A two-dimensional crystal of ZrSnSe4 (+0.8% in-plane biaxial strain) was studied in revPBE, where its density of electronic states g(E) within roughly 0.2 eV on either side of the Fermi level equals 0.190 states/eV per atom. rock-salt VC (Fm-3m) was studied in DFT (LDA), where its density of electronic states g(E) within roughly 0.2 eV on either side of the Fermi level equals 0.530 states/eV per atom, its average band velocity magnitude at EF equals 4.895 10⁵ m/s, its G_Hill equals 237.6 GPa, its Young's modulus E in the Hill approximation equals 580.4 GPa, its c11 equals 746.1 GPa and its c12 equals 148.4 GPa. In experiments on it, the shear modulus is 159 GPa and the Young's modulus is 434 GPa (297 K). Within DFT-PBE, tetragonal PtCuAl4 (P4/mmm) (external pressure of 2 GPa) is found to have a density of electronic states g(E) within roughly 0.2 eV on either side of the Fermi level of 0.351 states/eV per atom. Within DFT (LDA), tetragonal MgCu4S5 (I-4) is found to have a density of electronic states g(E) within roughly 0.2 eV on either side of the Fermi level of 0.725 states/eV per atom. trigonal Nb2SSe2Te (P3m1) ((0001)-plane biaxial strain: +0.5%) was studied in PBE+D3(BJ), where its density of electronic states g(E) within roughly 0.2 eV on either side of the Fermi level equals 0.962 states/eV per atom, its E_strain equals 0.439 meV per atom and its ⟨σ∥⟩ (tension positive) equals 0.874 GPa. tetragonal LaVO2S (P4/mmm) was studied in DFT (r2SCAN), where its density of electronic states g(E) within roughly 0.2 eV on either side of the Fermi level equals 0.401 states/eV per atom and its spin polarisation near the Fermi level equals 84.15 %. B2 nickel monoaluminide (Pm-3m) was studied in r²SCAN+rVV10, where its density of electronic states g(E) within roughly 0.2 eV on either side of the Fermi level equals 0.401 states/eV per atom and its average band velocity magnitude at EF equals 7.178 10⁵ m/s. monoclinic GaVAs2I2 (Cm) (in the AlVAs2I2 lattice) was studied in PBE+D3(BJ), where its density of electronic states g(E) within roughly 0.2 eV on either side of the Fermi level equals 0.424 states/eV per atom, its spin polarisation near the Fermi level equals 25.65 % and its maximum atom-resolved spin moment equals 0.705 μ_B. rhombohedral CuIn (R-3m) was studied in DFT (r2SCAN), where its density of electronic states g(E) within roughly 0.2 eV on either side of the Fermi level equals 0.347 states/eV per atom and its average band velocity magnitude at EF equals 12.53 10⁵ m/s. trigonal WHfS2Se2 (P3m1) was studied in PBE+D3(BJ), where its density of electronic states g(E) within roughly 0.2 eV on either side of the Fermi level equals 0.167 states/eV per atom. Within DFT-PBEsol, fluorite-type cobalt disilicide (Fm-3m) is found to have a density of electronic states g(E) within roughly 0.2 eV on either side of the Fermi level of 0.339 states/eV per atom and an average band velocity magnitude at EF of 7.527 10⁵ m/s. Within DFT (LDA), hexagonal NiSbS2Te2 (P-6m2) is found to have a density of electronic states g(E) within roughly 0.2 eV on either side of the Fermi level of 0.521 states/eV per atom.